DFT results

Crystal	Theory	Remark	Result
non-crystalline Si0.84La0.16O1.92	a learned potential	-	mass density (ρ) 2.850 g/cm3; total atom concentration 65.43 atoms/nm³; average coordination number of the cations 4.383
non-crystalline Si–N–H (48 at.% Si, 23 at.% N and 29 at.% H, density 2.464 g/cm³)	r²SCAN+rVV10	a learned potential made the glass	tensile modulus 120 GPa; mean coordination number 3.68; mean bond length 1.983 Å; ΔEf -0.302 eV per atom; pressure P 5.8 GPa
a-Co0.71Y0.09Si0.09B0.11	DFT-r2SCAN	a learned potential made the glass	mass density (ρ) 7.449 g/cm3; mean coordination number 11.9; mean bond length 2.541 Å; ΔEf -0.0707 eV per atom
non-crystalline Al0.34Hf0.29La0.19Mg0.18O1.555	r²SCAN with HSE06's shift	a learned potential made the glass	computed Tauc gap 5.71 eV; n (λ = 633 nm) 1.900
non-crystalline Sn0.7In0.16Zr0.14O1.92	r²SCAN+rVV10	a learned potential made the glass	mass density (ρ) 6.376 g/cm3; tensile modulus 123 GPa; average coordination number of the cations 5.92; mean bond length 2.093 Å; ΔEf -2.01 eV per atom
non-crystalline Sb0.37Se0.26S0.37	DFT-r2SCAN	a learned potential made the glass	static k value 20.7
non-crystalline Sn0.52Si0.26Zr0.14Ga0.08O1.96	r²SCAN+rVV10	a learned potential made the glass	mass density (ρ) 5.241 g/cm3; tensile modulus 103 GPa; average coordination number of the cations 5.35; mean bond length 1.984 Å; ΔEf -2.31 eV per atom
non-crystalline Hf0.62Ta0.27Zr0.11O2.135	DFT-r2SCAN	a learned potential made the glass	static k value 21.3
non-crystalline La0.75Al0.25O1.5	DFT-r2SCAN	a learned potential made the glass	static k value 22.4
amorphous Si33As9Te58	r²SCAN+rVV10	a learned potential made the glass	mass density (ρ) 4.377 g/cm3; tensile modulus 18.7 GPa; mean coordination number 2.77; mean bond length 2.527 Å; ΔEf 0.0333 eV per atom
non-crystalline Ga0.52Zn0.19Si0.17In0.12O1.49	r²SCAN+rVV10	a learned potential made the glass	mass density (ρ) 5.009 g/cm3; tensile modulus 104 GPa; average coordination number of the cations 4.58; mean bond length 1.912 Å; ΔEf -2.11 eV per atom
amorphous Al56La30Hf14 oxynitride with 13% N	r²SCAN with HSE06's shift	a learned potential made the glass	computed Tauc gap 4.77 eV; n (λ = 633 nm) 1.933
non-crystalline SiCaOxNy (Si:Ca = 80:20, O:N = 56:44)	DFT-r2SCAN	a learned potential made the glass	static k value 7.95
non-crystalline Ga0.2As0.22Se0.36S0.22	r²SCAN with HSE06's shift	a learned potential made the glass; this method failed a lab check: Tauc gap, between like materials	computed Tauc gap 1.59 eV
amorphous Ge29Ga14Se57	DFT-r2SCAN	a learned potential made the glass	static k value 15.2
non-crystalline Si0.73K0.27O1.595	DFT-r2SCAN	a learned potential made the glass	static k value 5.15
non-crystalline Sn0.68Si0.19W0.13O2.13	r²SCAN+rVV10	a learned potential made the glass	mass density (ρ) 5.674 g/cm3; tensile modulus 89.1 GPa; average coordination number of the cations 5.32; mean bond length 1.970 Å; ΔEf -1.98 eV per atom
non-crystalline Ge0.09Se0.91	r²SCAN with HSE06's shift	a learned potential made the glass; this method failed a lab check: Tauc gap, between like materials	computed Tauc gap 1.56 eV
non-crystalline Si0.34Te0.53Se0.13	r²SCAN+rVV10	a learned potential made the glass	mass density (ρ) 4.125 g/cm3; tensile modulus 14.9 GPa; mean coordination number 2.70; mean bond length 2.492 Å; ΔEf -0.0546 eV per atom
non-crystalline Ti0.71Ge0.18Nb0.11O2.055	r²SCAN+rVV10	a learned potential made the glass	mass density (ρ) 4.000 g/cm3; tensile modulus 98.1 GPa; average coordination number of the cations 5.30; mean bond length 1.903 Å; ΔEf -2.94 eV per atom
non-crystalline Si0.8Sr0.2O1.8	DFT-r2SCAN	a learned potential made the glass	static k value 5.99
non-crystalline SiCaOxNy (Si:Ca = 51:49, O:N = 83:17)	r²SCAN+rVV10	a learned potential made the glass	mass density (ρ) 2.909 g/cm3; tensile modulus 81.5 GPa; average coordination number of the cations 5.11; mean bond length 2.110 Å; ΔEf -2.87 eV per atom
non-crystalline Si0.52Sr0.35Al0.13O1.585	r²SCAN with HSE06's shift	a learned potential made the glass	computed Tauc gap 6.07 eV; n (λ = 633 nm) 1.600
non-crystalline B0.67Mg0.33O1.335	r²SCAN with HSE06's shift	a learned potential made the glass	computed Tauc gap 6.94 eV; n (λ = 633 nm) 1.562
non-crystalline In0.5Ga0.3Ge0.2O1.6	r²SCAN+rVV10	a learned potential made the glass	mass density (ρ) 5.965 g/cm3; tensile modulus 101 GPa; average coordination number of the cations 5.16; mean bond length 2.022 Å; ΔEf -1.84 eV per atom
non-crystalline Al0.31Ca0.25Si0.25P0.19O1.69	r²SCAN with HSE06's shift	a learned potential made the glass	computed Tauc gap 6.78 eV; n (λ = 633 nm) 1.592
non-crystalline Si0.55Ge0.45O2	DFT-r2SCAN	a learned potential made the glass	static k value 4.43
non-crystalline Ga0.17Ge0.45Te0.12Se0.26	r²SCAN with HSE06's shift	a learned potential made the glass	n (λ = 1550 nm) 4.104
non-crystalline Al0.45Ta0.4Si0.15O1.975	DFT-r2SCAN	a learned potential made the glass	computed gap with tail states 3.90 eV
non-crystalline As0.4Te0.42Se0.18	r²SCAN with HSE06's shift	a learned potential made the glass	n (λ = 1550 nm) 3.649
non-crystalline La0.54Y0.36Sr0.1O1.45	r²SCAN with HSE06's shift	a learned potential made the glass	computed Tauc gap 4.88 eV; n (λ = 633 nm) 2.022
non-crystalline Hf0.69Lu0.24Zr0.07O1.88	DFT-r2SCAN	a learned potential made the glass	static k value 18.9